- La₅Au₂Bi in I4/mcm, No. 140: r2SCAN C11 68.8 GPa, C12 37.9 GPa, C13 43.5 GPa, C33 59.6 GPa, C44 21.8 GPa, C66 17.2 GPa
- Cu₂Al₂TeSe₃ in C2, No. 5: r2SCAN C44 40.7 GPa, C55 27.1 GPa, C66 41.1 GPa, C15 -11.2 GPa, C25 1.4 GPa, C35 11.3 GPa
- WMoTeSe₃ in P3m1, No. 156: r2SCAN+rVV10 C11 180 GPa, C12 39.0 GPa, C13 11.4 GPa, C33 48.0 GPa, C44 16.5 GPa, C14 0.0 GPa
- GdCBr in C2/m: r2SCAN+rVV10 C44 9.6 GPa, C55 11.2 GPa, C66 24.4 GPa, C15 5.7 GPa, C25 -4.7 GPa, C35 -0.7 GPa
- Fe5Pd in Cmmm: r2SCAN C11 198 GPa, C12 150 GPa, C13 171 GPa, C22 280 GPa, C23 92.3 GPa, C33 280 GPa
- Ba₃GaAlGe₂ in Imm2, No. 44: r2SCAN C11 87.2 GPa, C12 14.6 GPa, C13 17.1 GPa, C22 69.5 GPa, C23 23.3 GPa, C33 62.4 GPa
- CoSbS in Pbca: r2SCAN C11 274 GPa, C12 49.3 GPa, C13 48.3 GPa, C22 225 GPa, C23 49.9 GPa, C33 257 GPa
- C₇H₇NO₃ in P1̄, No. 2: r2SCAN+rVV10 C44 7.3 GPa, C55 23.0 GPa, C66 7.9 GPa, C14 -2.4 GPa, C15 8.5 GPa, C16 -3.7 GPa